compound	case	functional	shortest hydrogen bond donated by surface O-H groups, H···O distance [Å]	largest change in C–O bond distance upon adsorption [Å]	largest change in Sn–O bond distance upon adsorption [Å]
Sn(OtBu)4 adsorbed on α-cristobalite SiO2(101) with 4.9 single silanols per nm²	non-dissociative adsorption, θ = 0.61 nm⁻²	r²SCAN+rVV10	1.72	0.028	0.024